Calculated properties

K2Pd2PtTe4 (space group C2/m) / HLE17 / direction-averaged hole mass mh (harmonic mean) 0.895 mₑ
ordered GaP0.8Sb0.2 (space group Cm) / HLE17 (remark: doubtful) / direction-averaged hole mass mh (harmonic mean) 0.343 mₑ
BeCdSe2 (space group Cm) / TASK / direction-averaged hole mass mh (harmonic mean) 0.441 mₑ
Li2YScSeS3 (space group Pm) / DFT (r2SCAN) / direction-averaged hole mass mh (harmonic mean) 0.780 mₑ / ω_max(Γ) of the simulation cell 334.1 cm-1 / energy of mixing ΔE_mix (reference states: Li2YScSe4 and Li2YScS4, both in space group P2/m) 1.574 meV/atom